Calculated properties

1. monoclinic Ta₂Re₄W (space group C2/m): vdW-DF-cx (remark: doubtful: it includes the strain energy of another functional's geometry) energy of mixing from Ta2W5 and Ta2Re5 in the C2/m structure -28.23 meV/atom